Simulation summary

With optB86b-vdW on r2SCAN geometries, we obtain for dissolved Ru in TaN (space group P-62m) (rich limits set by the pure elements or spontaneous vacancies, ignoring other compounds) (remark: not checked against measurements; may not be converged with the cell's size; this route is in doubt) a Q_int (equilibrium, Ta-rich, from the most stable site) of 6.63 eV and a Q_int (equilibrium, N-rich, from the most stable site) of 9.31 eV.

Calculations on V impurity in hafnium diboride (space group P6/mmm) (rich limits from the elemental reference phases or the onset of spontaneous vacancy formation, neglecting secondary compound phases) with optB86b-vdW on r2SCAN geometries (remark: not checked against measurements; may not be converged with the cell's size; this route is in doubt) yield a Q_int (equilibrium, Hf-rich, from the most stable site) of 10.34 eV and a Q_int (equilibrium, B-rich, from the most stable site) of 13.46 eV.